First-principles data

crystal & symmetry & functional & minimum optical phonon frequency ω$_{min}$ at the Γ point (imaginary modes negative) [cm⁻¹] \\
\hline
Ta3NbCo4Ge4 & P-43m & SG4 & 120.3 \\